{"formula": "ordered Sn0.5Ge0.5Te0.5Se0.5", "sg": "Pm", "xc": "rev-vdW-DF2", "formation energy referenced to the Pmn21 phases of SnGeSe2 and SnGeTe2 [meV/atom]": 14.87}